Calculated properties

- delta-NW, B replacing N (BN), sublattice concentration 1/18: r²SCAN near-Fermi-level density of states (DOS, window half-width ≈ 0.4 eV) 0.465 states/eV per atom
- Cs3H5Mn (space group I4/mcm), Rb replacing Cs (RbCs) (8-fold site), sublattice concentration 1/12: r2SCAN+rVV10 total spin moment per cell 20 μB, largest atomic spin magnetic moment 3.687 μB
- CsF6HgLi (space group P312), neutral Li self-interstitial (Li_{i}), 27-atom simulation cell: optB88-vdW (remark: doubtful: the cells may differ in a second way, such as a distortion that only some of them made, so their differences needn't come from the stated change) near-Fermi-level density of states (DOS, window half-width ≈ 0.4 eV) 0.425 states/eV per atom
- CoNi5 (space group P-6m2), (11-20) face, film thickness 6.1 Å: GGA-PBEsol average nearest-neighbor distance 2.366 Å, geometric slab thickness excluding atomic radii 4.721 Å, shortest nearest-neighbor distance 2.346 Å
- Co2Ni5Pd7 (space group P3m1), Ag replacing Ni (AgNi) (site 5 of 5), Ag doping level: 20%: AM05 near-Fermi-level density of states (DOS, window half-width ≈ 0.4 eV) 1.405 states/eV per atom, spin polarization P close to the Fermi level -59.45 %, total spin moment per cell 8.445 μB, largest atomic spin magnetic moment 1.970 μB
- CoFe2Mn3 (space group Cmm2): r²SCAN (remark: doubtful: it relaxed to a cell whose proportions differ from the given one's by over 8%) formation energy from the elements 0.12 eV per atom
- ordered Ge0.75Si0.25C (space group Cm), Sn replacing C (SnC) (site 3 of 3), sublattice concentration 1/16: MS2 (remark: doubtful: it includes the strain energy of another functional's geometry) substitutional energy 2.72 eV
- C2HfN2Nb3 (space group Cm), (0 1 0) face, film thickness 4.6 Å: optB88-vdW electron work function 4.07 eV
- Ba3SiO5 (space group P-43m), Bi substituting for Si, 1 in 4: DFT-LDA calculated widest DOS gap near the Fermi level EF 1.931 eV, calculated energy separation between the highest filled and lowest empty states 0.272 eV
- CrN5Ti2Zr2 (space group I4mm), neutral Zr-site vacancy (VZr) (site 2 of 2), 50-atom simulation cell: PBEsol+DMFT (remark: not the ground state) largest screened d-shell local moment in the paramagnetic phase 3.157 μB, max. instantaneous d moment 3.390 μB
- Ag2BInSe4 (space group I-4): r²SCAN mh* (harmonic average over directions) 0.678 m_e
- GaNiV (space group I4mm): HSEsol near-Fermi-level density of states (DOS, window half-width ≈ 0.4 eV) 0.485 states/eV per atom
- Al2Au2LaZn (space group P-3m1), (11-20) face, film thickness 6.6 Å: GGA-PBEsol near-Fermi-level density of states (DOS, window half-width ≈ 0.2 eV) 0.639 states/eV per atom
- Al2HfSc4 (space group R-3m), (0001) face, film thickness 7.3 Å: PET-OMat-S (machine-learned potential) γ_surf 1.09 J/m^2
- Ca3Ag3As2Sb (space group P-62m), (10-10) surface, 18.7 Å film: r2SCAN+rVV10 γ_surf 1.14 J/m^2
- Bi2I2STe, neutral S-on-Te antisite (STe) in a sheet, 36-atom simulation cell: MS-B86bl (remark: doubtful) electron affinity χ 4.52 eV
- At2Cd (space group R-3m), atomically thin sheet, N = 4 layers: r2SCAN+D3(BJ) effective mass of electrons 0.16 m_e
- At2Br (space group C2), sheet, 4 layers: r2SCAN+D3(BJ) average nearest-neighbor distance 2.859 Å, thickness excluding van der Waals radii 14.52 Å, average layer spacing d_avg 3.888 Å
- ordered Sn0.2Si0.8 (space group Cm): HISS calculated widest DOS gap near the Fermi level EF 0.755 eV, calculated energy separation between the highest filled and lowest empty states 0.755 eV
- AgPd14Rh (space group Amm2): r²SCAN largest atomic spin magnetic moment 1.364 μB
- LiS2Sn (space group R-3m), neutral Li-site vacancy (VLi), 28-atom simulation cell: HSE near-Fermi-level density of states (DOS, window half-width ≈ 0.4 eV) 0.304 states/eV per atom
- Ge6MgRh4 (space group I-42m), neutral Rh-site vacancy (VRh), 33-atom simulation cell: r²SCAN average displacement of first-nearest-neighbor atoms away from the defect site -0.062 Å, greatest distance moved by any host atom 0.296 Å
- CaO4W (space group P2/c), Ag replacing Ca (AgCa), sublattice concentration 1/4: GGA-PBEsol (remark: doubtful: the moment doesn't fit the electron count, so bands are partly filled on this k-mesh) total spin moment per cell 0.798 μB, largest atomic spin magnetic moment 0.335 μB
- thortveitite-type In2O7Si2, Li replacing Si (LiSi), sublattice concentration 1/6: r²SCAN total spin moment per cell 3 μB, largest atomic spin magnetic moment 0.736 μB